DFT results

- Al₂Ga₃InP₆ (space group C222, orthorhombic): r2SCAN+rVV10 (remark: doubtful: it includes the strain energy of another functional's geometry) formation energy per atom -0.54 eV/atom
- Ge₄Si (space group C2/m, monoclinic): DFT-HSE06 (remark: doubtful: it includes the strain energy of another functional's geometry) formation energy per atom 0.01 eV/atom
- SrFe2S4 (space group I4/m): DFT-PBEsol formation energy per atom -0.93 eV/atom
- Ga₂IrRuLa (space group I4̄m2, tetragonal): r2SCAN+SOC formation energy per atom -0.67 eV/atom
- Ti₂GeO₆ (space group P3̄1m, trigonal): DFT-r2SCAN formation energy per atom -2.69 eV/atom
- BiLaRb₂Te₄ (space group P2/m, monoclinic): BLYP formation energy per atom -1.13 eV/atom
- InGa3Al2Sb6 (space group Cm): AM05 (remark: doubtful: it includes the strain energy of another functional's geometry) formation energy per atom -0.10 eV/atom
- SrIn2P2 (space group P63/mmc): SCAN+rVV10 formation energy per atom -0.75 eV/atom
- Pb2SnSe2Te (space group P3m1): DFT-HSE06 formation energy per atom -0.49 eV/atom
- AlIn₄N₄As (space group Imm2, orthorhombic): DFT-HSE06 formation energy per atom -0.05 eV/atom
- BaCuAlSi2 (space group I-4m2): LDA+SOC (remark: doubtful: it includes the strain energy of another functional's geometry) formation energy per atom -0.35 eV/atom
- Y4Lu2WO12 (space group P-1): DFT-PBEsol formation energy per atom -3.41 eV/atom
- MgPb₃Se₄ (space group P4/mmm, tetragonal): DFT-r2SCAN formation energy per atom -0.81 eV/atom
- Ir₃Cr (space group Pm3̄m, cubic): DFT-PBEsol formation energy per atom -0.21 eV/atom
- CuTa (space group P4/nmm, tetragonal): DFT-PBEsol formation energy per atom 0.14 eV/atom
- ScLaAgCu (space group F-43m): DFT-HSE06 (remark: doubtful: it includes the strain energy of another functional's geometry) formation energy per atom -0.16 eV/atom